Formula & System & Theory & Remark & Bader charge of C (with the core hole, counting its charge) [e] & Adsorbate's gain of Bader electrons with the core hole (which overstates the charge transfer) \\
\hline
Ir(111) with one fcc-bound O atom per four top-layer Ir atoms (2×2 periodicity) & C atom (in C4H11NSi; bonded to 3 H and C; one of 2 alike) of reacted SiH3(NEt2) (split into C4H11NSi (on Ir and O), OH (with O from the slab, with no bond to the surface) and H (on Ir)), coverage 0.98 × 10¹⁴ cm⁻² & r2SCAN on r2SCAN+rVV10 geometries & other products may be lower; the hole is probably overscreened in this small cell & -1.11 & 0.47 \\